Computed values

Task: estimate the HSE06 result for a (10-10)-oriented surface of LaAg3Zn2 [P63/mmc, No. 194] (thickness t = 7.9 Å) (remark: doubtful: the cells may differ in a second way, such as a distortion that only some of them made, so their differences needn't come from the stated change).
Answer: density of states within about 0.2 eV of the Fermi energy 0.370 states/eV per atom

Task: estimate the r2SCAN+SOC result for a (11-20)-oriented surface of AuPd2InSn2 [P-3m1, No. 164] (thickness t = 4.6 Å).
Answer: density of states within about 0.2 eV of the Fermi energy 0.417 states/eV per atom

Task: estimate the LDA result for the (001) surface of SnGe2 [Cmcm] (13.7 Å film, hydrogen-capped).
Answer: density of states within about 0.2 eV of the Fermi energy 0.056 states/eV per atom

Q: What does HSE06 give for a (100)-oriented surface of CrB-type vanadium monoboride [Cmcm, No. 63] (thickness t = 9.0 Å)?
A: The density of states within about 0.2 eV of the Fermi energy is 0.389 states/eV per atom.

Q: What does PBEsol give for the (001) surface of TaSi [P213] (5.0 Å film)?
A: The density of states within about 0.2 eV of the Fermi energy is 0.645 states/eV per atom.

Q: What does PBEsol give for a (100)-oriented surface of PtPd6Ag2 [C2/m, No. 12] (thickness t = 12.4 Å)?
A: The density of states within about 0.2 eV of the Fermi energy is 1.497 states/eV per atom.

Task: estimate the r2SCAN+D3(BJ) result for a (111)-oriented surface of body-centered cubic vanadium (thickness t = 3.4 Å).
Answer: density of states within about 0.2 eV of the Fermi energy 0.887 states/eV per atom

Q: What does HSE06 give for a (001)-oriented surface of Sr2Ga2Ge [C2/m, No. 12] (thickness t = 10.5 Å)?
A: The density of states within about 0.2 eV of the Fermi energy is 0.364 states/eV per atom.

Task: estimate the r2SCAN+rVV10 result for BaAu2BiSb [P4/nmm, No. 129].
Answer: density of states within about 0.2 eV of the Fermi energy 0.395 states/eV per atom

Task: estimate the rev-vdW-DF2 result for a (10-10) slab of Ti4Nb3Pt2 (slab thickness of about 8 Å, surface indexed in the ordered cell).
Answer: density of states within about 0.2 eV of the Fermi energy 0.923 states/eV per atom

Task: estimate the vdW-DF3-opt2 result for a (0001)-oriented surface of Ag4CuS2 [R-3m, No. 166] (thickness t = 14.2 Å).
Answer: density of states within about 0.2 eV of the Fermi energy 0.409 states/eV per atom

Q: What does rev-vdW-DF2 give for the (10-10) surface of HfPdSi [P-62m] (18.9 Å film)?
A: The density of states within about 0.2 eV of the Fermi energy is 0.351 states/eV per atom.

Q: What does r2SCAN give for a (100)-oriented surface of SrNiGa3 [I4mm, No. 107] (thickness t = 4.3 Å)?
A: The density of states within about 0.2 eV of the Fermi energy is 0.667 states/eV per atom.

Task: estimate the HSE06 result for a (100) slab of MnPd2Ga (film thickness ca. 8 Å, Miller indices {110} in the underlying tetragonal lattice, Al substitution at the outermost Ga positions) (remark: doubtful).
Answer: density of states within about 0.2 eV of the Fermi energy 0.309 states/eV per atom and spin polarization near the Fermi level -6.51 %

Q: What does optPBE-vdW give for a (10-10)-oriented surface of Ti2Ge [P-62m, No. 189] (thickness t = 17.9 Å)?
A: The density of states within about 0.2 eV of the Fermi energy is 0.925 states/eV per atom.

Task: estimate the PBEsol result for a (11-20)-oriented surface of YMnC2 [P63/mmc, No. 194] (thickness t = 5.0 Å) (remark: doubtful: the cells may differ in a second way, such as a distortion that only some of them made, so their differences needn't come from the stated change).
Answer: density of states within about 0.2 eV of the Fermi energy 0.460 states/eV per atom and spin polarization near the Fermi level -32.12 %

Q: What does HLE17 give for HfZr2N [R-3m, No. 166]?
A: The density of states within about 0.2 eV of the Fermi energy is 1.085 states/eV per atom and the mean Fermi speed is 2.723 10⁵ m/s.

Task: estimate the optB88-vdW result for a (100)-oriented surface of V4WRu [Cmmm, No. 65] (thickness t = 10.5 Å).
Answer: density of states within about 0.2 eV of the Fermi energy 0.896 states/eV per atom

Task: estimate the PBEsol result for a (100)-oriented surface of Mo2Ge3 [C2/m, No. 12] (thickness t = 11.1 Å).
Answer: density of states within about 0.2 eV of the Fermi energy 0.615 states/eV per atom

Q: What does PBEsol give for YSc2Pd3 [P4/mmm, No. 123]?
A: The density of states within about 0.2 eV of the Fermi energy is 0.655 states/eV per atom.

Q: What does r2SCAN+SOC give for a (11-20)-oriented surface of Ba4Zn2In [R-3m, No. 166] (thickness t = 8.6 Å)?
A: The density of states within about 0.2 eV of the Fermi energy is 0.861 states/eV per atom.

Task: estimate the TASK result for the (100) surface of Ba3Pd2Ga2 [Immm] (10.9 Å film).
Answer: density of states within about 0.2 eV of the Fermi energy 0.485 states/eV per atom

Q: What does MGGAC give for a (010)-oriented surface of WRu6Al5 [Cmmm, No. 65] (thickness t = 19.0 Å)?
A: The density of states within about 0.2 eV of the Fermi energy is 0.478 states/eV per atom.

Q: What does MVS give for Ta2Mo2CN [P-3m1, No. 164]?
A: The density of states within about 0.2 eV of the Fermi energy is 0.543 states/eV per atom.